First-principles data

At the DFT-r2SCAN level, a phosphorus atom occupying an aluminum lattice site (P_Al) in zinc-blende AlSb (charge state +1, 1 unpaired electron) shows a distance of the phosphorus atom from its nominal lattice position of 0.01 angstrom.